1. AlN with 8.33% cation-site B doping in the layered-hexagonal (h-BN-type) phase, layers held planar, Al44B4N48 SQS supercell, one configuration, coherent with wurtzite (0001) at -3% biaxial strain: r2SCAN+rVV10 mean Bader charge of Al 2.51 e, mean Bader charge of B 2.31 e, mean Bader charge of N -2.50 e
2. amorphous InGaZnO4 with 6.9 OH per nm², surface O atom (bonded to Ga and 2 Zn; 2.8 Å below the adsorbate-free surface's top heavy atom) beside intact adsorbed pyridine, coverage 0.86 per nm²: r2SCAN on r2SCAN+rVV10 geometries (remark: one small patch, and a learned potential made the glass; the surface is metastable, as it has a lower form; a bond of the surface opens) Bader charge of O (ground state) -1.27 e, Bader charge of O (with the core hole, counting its charge) -0.78 e
3. O vacancy with one H inside, in amorphous InGaO (cation ratio In:Ga = 2:1), defect charge state +1, H forming bonds of 1.75 Å with Ga and of 2.02 and 2.17 Å with In, minimum H–O separation 2.45 Å: r²SCAN (remark: a learned potential made the glass; this method's wavenumbers just missed their lab check) highest harmonic wavenumber of H 1295 cm-1, Bader charge of H -0.50 e
4. unsupported 8-cation-layer (101) slab cleaved from ferroelectric o-HfO2 (Pca21), polar axis along c, 1 O per surface replaced by 2 F each, per 36 Å² cell: HSE06 on r2SCAN+rVV10 geometries (remark: not checked against measurements) energy of the crystal that it was cut from relative to the bulk monoclinic (P21/c) phase 72.4 meV per cation
5. gaseous MoO2Cl2(AsH3), name: (arsine)dichlorodioxomolybdenum: r2SCAN-D4//ωB97X-D3(BJ) (remark: not checked against measurements) vertical ionization energy 9.98 eV, adiabatic ionization energy 8.87 eV, vertical electron affinity 1.33 eV, adiabatic electron affinity (the anion is in loosely held pieces) 2.53 eV, anion vertical detachment energy (the anion is in loosely held pieces) 2.89 eV
6. 4H-SiC [P63mc, hexagonal], F(i)–O(i), 4H polytype, charge 0, spin 1/2, about Cs symmetry, nucleus: C with 1 O at 1.40 Å and 3 Si at 1.84 to 2.22 Å, with the most spin: r2SCAN on HSE06 geometries (remark: this charge is never the stable one; in a test radical the isotropic part was over 25% off the all-electron value) isotropic ¹³C hyperfine coupling a 163 MHz, axial ¹³C hyperfine coupling b (A∥ = a + 2b) 67.5 MHz
7. organosilicate glass (SiCOH) with CH2 as a quarter of its bridges: r2SCAN+rVV10 (remark: the glass is a bond-switching model) computed gap with tail states 5.43 eV
8. amorphous Ga-Zn oxide (Ga:Zn = 1:2), Zn atom (neighbours O at 1.95, 2.02, 2.05 and 2.05 Å; nearest metal Zn at 2.77 Å), defect-free, quenched sample 1: r²SCAN (remark: not checked against measurements; a learned potential made the glass) initial-state Zn 1s binding-energy shift (relative to its element's mean in the defect-free film) 0.14 eV
9. Ru(PF2)(PF3)2* → Ru(PF2)(PF3)* + PF3* on Ru(0001): optB88-vdW//rev-vdW-DF2 (remark: the same calculation in rev-vdW-DF2 missed its lab check; an earlier saddle may be higher) activation barrier from the adsorbed reactant 0.39 eV
10. reaction [SnF(OH)4(H2O)]⁻ (octahedral, singlet) → [SnF(OH)4]⁻ (trigonal bipyramidal, singlet) in water, liquid water as the balancing species: LC-ωPBE-D3(BJ)/SMD//B3LYP-D4 with no outer waters (remark: not checked against measurements) standard Gibbs energy change at 25 °C -6.7 kJ/mol
11. intermediate IM1 of aqueous-phase Si–N cleavage by H3PO4 in the Si3N4 model cluster Si(NH2)3-NHSi(OH)3, 3 further explicit waters, etchant at 1 mol/L, associative path; at this point: adduct: ωB97M-V/SMD//B3LYP-D4 Si-N Wiberg bond order (bond to the leaving group) 0.75, intrinsic atomic orbital charge on the central Si 1.74 e, intrinsic atomic orbital charge on the leaving N -1.21 e, Si-O Wiberg bond order (new bond) 0.62
12. clean (100)-oriented TiN surface, reaction [C2H3O2]* + Hf(NMe2)4 → NMe2* + [C2H3O2]Hf(NMe2)3* (Hf(NMe2)4 = tetrakis(dimethylamido)hafnium) at a full inhibitor layer of acetic acid (bound by AcOH → C2H3O2* + ½ H2; 5.6 per nm²), less one molecule per cell,, surface cell area 1.78 nm²: optB88-vdW//r2SCAN+rVV10 (remark: not checked against measurements; its electronic state is in doubt) activation barrier (from the adsorbed state) 1.10 eV